With B3LYP, we obtain for B4U (P4/mbm, #127) a spin moment of U of 2.12 μB.